First-principles data

cubic gallium phosphide, phosphorus interstitial (P(i)), charge 0, spin 1/2, about Cs symmetry by DD-PBE0 on HSE06 geometries => summed spin population Σρ(Ga) 0.14 electrons, summed spin population Σρ(P) 0.86 electrons
IGZO [P2/m, monoclinic], silicon-for-gallium substitution next to a nitrogen-for-oxygen substitution (Si(Ga)–N(O)), Ga and Zn ordered in rows, charge +1, spin 1/2, on the O site with 2 Ga and 2 Zn at a mean 2.03 Å, about C1 symmetry, nucleus: Zn with 4 O at 1.94 to 1.98 Å, 2.59 Å from the atom with the most spin by HSE06 (remark: the isotropic part lacks core polarization) => a_iso(⁶⁷Zn) -14.1 MHz, ⁶⁷Zn anisotropic hyperfine constant b (A∥ = a + 2b) 1.54 MHz
a-InGaO (In:Ga = 3:1), O atom (bonded to 3 In at 2.04 to 2.12 Å), defect-free, quenched sample 3 by LAK on r2SCAN geometries (remark: such values missed their lab check; a learned potential made the glass) => C_Q(¹⁷O) 3.81 MHz
polar orthorhombic (Pca21) ZrO2 with Ce on 12.5% of the cation sites, (111) film at +2% biaxial strain, one quasi-random Zr28Ce4O64 cell, single domain, axis 1 the long one and 3 along the polarization as counted from fluorite by r2SCAN (remark: not checked against measurements) => d33,f (clamped film, out-of-plane) -1.03 pm/V
adsorbed CH3OH on Al-terminated θ-CuAl2(001) by rev-vdW-DF2 (remark: this method missed its lab check) => energy of adsorption (negative = exothermic) -0.80 eV, formation energy relative to CH4(g), H2O(g) and H2(g) 0.37 eV
the reactant complex of the gas-phase ligand exchange NbI5 + SiH3N(CH3)2 → Nb(N(CH3)2)I4 + SiH3I, singlet by PW6B95-D3(BJ)//ωB97X-D3(BJ) (remark: not checked against measurements) => enthalpy relative to the separated reactants at 298 K -52.6 kJ mol⁻¹
α-alumina [R-3c, rhombohedral], ruthenium in an interstitial position (Ru(i)), net spin 1 μB at charge +1 and 2 μB at charge 0 by HISS (remark: the spin is unsure; such values missed their lab check) => lattice relaxation energy in charge state +1, starting from the relaxed structure of charge state 0 1.68 eV, Huang–Rhys factor S for relaxation in charge state +1 from the geometry of charge state 0 22, effective phonon energy at charge +1, +1/0 configuration coordinate 68 meV, lattice relaxation energy in charge state 0, starting from the relaxed structure of charge state +1 1.73 eV, Huang–Rhys factor S for relaxation in charge state 0 from the geometry of charge state +1 24, effective phonon energy at charge 0, +1/0 configuration coordinate 65 meV
H⁻ production by DEA to gas-phase HOI with IO as the neutral fragment by PBE0-D3(BJ)//ωB97X-D3(BJ) (remark: not checked against measurements) => thermochemical threshold at 0 K 3.38 eV
the reactant complex of the gas-phase abstraction Ru(cymene)(chd) + H → Ru(cyclo[C(CH(CH3)2)CHCHC(CH2)CHCH])(chd) + H2, doublet; chd: 1,3-cyclohexadiene, cymene: p-cymene by PBE0-D3(BJ)//ωB97X-D3(BJ) (remark: not checked against measurements) => enthalpy relative to the separated reactants at 298 K -1.4 kJ mol⁻¹
[B(C2O4)(OH)2]⁻ in aqueous solution, tetrahedral, singlet, ligand bound by 2 carboxyl O; ligand, in any protonation state: oxalate by ωB97M-V/SMD//B3LYP-D4 with no outer waters => intrinsic atomic orbital (IAO) charge of the B atom 0.94 e, intrinsic atomic orbital charge on the oxalate ligand -1.14 e, average net charge per OH⁻ ligand from IAO population analysis -0.40 e, net atomic charge of the most positive H from IAO population analysis 0.403 e
a-Si3N4 with mixed NH2/NH termination (restructured, HF uptake of 0.9 molecules nm⁻²), removal of one surface atom as NH3(g), 1.16 nm² cell by HSE06//r2SCAN+rVV10 (remark: not checked against measurements; a rebuilt layer, which a real surface needn't reach; an upper bound; one patch of a glass that a learned potential made) => energy cost of removal at the easiest site found, with any ligands abstracted from the surface 3.11 eV
I atom loss from gaseous YI3 to form YI2 by B2GP-PLYP-D3(BJ)//ωB97X-D3(BJ) (remark: not checked against measurements) => energy required to break the bond at T = 0 K 3.84 eV